DyNiGe2 (Cmcm); r2SCAN (remark: 4f moments left out); magnetic moment: 0.00 μ_B/atom
Li2P2S6 (C2/m); r2SCAN+D4; magnetic moment: 0.00 μ_B/atom
GaSbF8 (C2/m); r2SCAN; magnetic moment: 0.00 μ_B/atom
B1 zirconium monocarbide; r2SCAN+rVV10; magnetic moment: 0.00 μ_B/atom